DFT results

Within PET-OMat-S (machine-learned potential), LaPtCu$_2$ (R3m) (at the lattice parameters of LaNiCu$_2$) (remark: without LO-TO splitting) is found to have a highest zone-center phonon of 246 cm⁻¹.
Within r²SCAN, V$_2$MoFe (Fm$\bar{3}$m) (remark: without LO-TO splitting) is found to have a highest zone-center phonon of 274 cm⁻¹.
AgCuF$_6$ (R$\bar{3}$) was studied in r²SCAN (remark: without LO-TO splitting), where its highest zone-center phonon equals 514 cm⁻¹.
Within HSE06, RuCu$_2$Al (F$\bar{4}$3m) (remark: without LO-TO splitting) is found to have a highest zone-center phonon of 306 cm⁻¹.
Within r²SCAN+D3(BJ), Cd$_3$Ga$_3$Te$_2$SeI$_3$ (P31m) (remark: without LO-TO splitting) is found to have a highest zone-center phonon of 255 cm⁻¹.
mercuric cyanamide (P2$_1$/c) (+3% biaxial strain parallel to (010)) was studied in r²SCAN+rVV10 (remark: without LO-TO splitting), where its highest zone-center phonon equals 2111 cm⁻¹.
Within rVV10, AlGeTe$_3$ (P$\bar{3}$1m) (remark: without LO-TO splitting) is found to have a highest zone-center phonon of 266 cm⁻¹.
Within PET-OMAD-S+D3(BJ) (machine-learned potential), Zn$_7$S$_6$Se (R3m) (remark: without LO-TO splitting) is found to have a highest zone-center phonon of 351 cm⁻¹.